Simulation summary

reaction H2* → 2 H* on Ru/Si-terminated CsCl-type RuSi(110) by harmonic transition-state theory on RPBE//rev-vdW-DF2 -> log10 of the forward rate constant in s⁻¹ (200 °C) 12.6, log10 of the forward rate constant in s⁻¹ (300 °C) 12.7, log10 of the forward rate constant in s⁻¹ (400 °C) 12.8, log10 of the backward rate constant in s⁻¹ (300 °C, per site at unit coverages) 11.6, log10 of the reaction probability per collision from the gas (300 °C) -1.3
Mo(111) surface reaction Cp + O → cyclo[CCHCHCHCH] + OH (all species adsorbed) by harmonic transition-state theory on rev-vdW-DF2 (remark: this method missed its lab check on barriers; the barrier may be far too high, as the path may not begin at the reactant's lowest pose) -> log10 of the forward rate constant in s⁻¹ (200 °C, per site at unit coverages) 0.0, log10 of the forward rate constant in s⁻¹ (300 °C, per site at unit coverages) 2.2, log10 of the forward rate constant in s⁻¹ (400 °C, per site at unit coverages) 3.8, log10 of the backward rate constant in s⁻¹ (300 °C, per site at unit coverages) 6.9
Al(CH₃)Cl₂* → AlCl₂* + CH₃* on Al/Sc-terminated Al₃Sc(111) by harmonic transition-state theory on r2SCAN+rVV10//rev-vdW-DF2 (remark: the same calculation in rev-vdW-DF2 missed its lab check on barriers) -> log10 of the forward rate constant in s⁻¹ (200 °C) 4.4, log10 of the forward rate constant in s⁻¹ (300 °C) 5.7, log10 of the forward rate constant in s⁻¹ (400 °C) 6.6, log10 of the backward rate constant in s⁻¹ (300 °C, per site at unit coverages) 7.5, log10 of the reaction probability per collision from the gas (300 °C) 0.0
Ti(NH₂)(HF)F₃* → Ti(NH₂)F₃* + HF* on N/Ti-terminated TiN(100) by harmonic transition-state theory on r2SCAN+rVV10//rev-vdW-DF2 (remark: the same calculation in rev-vdW-DF2 missed its lab check on barriers; freeing the products takes more than this barrier; a reactant or product has no intact minimum) -> log10 of the forward rate constant in s⁻¹ (200 °C) 10.2, log10 of the forward rate constant in s⁻¹ (300 °C) 10.7, log10 of the forward rate constant in s⁻¹ (400 °C) 11.0
H transfer from adsorbed cyclo[C(CH₂)CCHCHCH] to the Si-terminated PtSi(011) surface (indexed with b < a < c) to form adsorbed cyclo[C(CH)CCHCHCH] by harmonic transition-state theory on RPBE//rev-vdW-DF2 -> log10 of the forward rate constant in s⁻¹ (200 °C) 2.7, log10 of the forward rate constant in s⁻¹ (300 °C) 4.5, log10 of the forward rate constant in s⁻¹ (400 °C) 5.8, log10 of the backward rate constant in s⁻¹ (300 °C, per site at unit coverages) -0.1
elementary step CH₂CNHC* → CH₂CNC* + H* at the Co/Si-terminated (100) surface of CoSi by harmonic transition-state theory on rev-vdW-DF2 (remark: this method missed its lab check on barriers) -> log10 of the forward rate constant in s⁻¹ (200 °C) -0.6, log10 of the forward rate constant in s⁻¹ (300 °C) 1.8, log10 of the forward rate constant in s⁻¹ (400 °C) 3.5, log10 of the backward rate constant in s⁻¹ (300 °C, per site at unit coverages) -1.2
reaction hfac* → CHC(CF3)O* + CF3CO* on Ru(0001), hfac: hexafluoroacetylacetonate by harmonic transition-state theory on r2SCAN+rVV10//rev-vdW-DF2 (remark: the same calculation in rev-vdW-DF2 missed its lab check on barriers) -> log10 of the forward rate constant in s⁻¹ (200 °C) 5.5, log10 of the forward rate constant in s⁻¹ (300 °C) 7.0, log10 of the forward rate constant in s⁻¹ (400 °C) 8.0, log10 of the backward rate constant in s⁻¹ (300 °C, per site at unit coverages) 6.1
loss of one H atom from adsorbed CH₂CNCH to the Ir(111) surface, leaving CH₂CNC* and H* by harmonic transition-state theory on r2SCAN+rVV10//rev-vdW-DF2 (remark: the same calculation in rev-vdW-DF2 missed its lab check on barriers) -> log10 of the forward rate constant in s⁻¹ (200 °C) 9.2, log10 of the forward rate constant in s⁻¹ (300 °C) 9.9, log10 of the forward rate constant in s⁻¹ (400 °C) 10.3, log10 of the backward rate constant in s⁻¹ (300 °C, per site at unit coverages) 8.5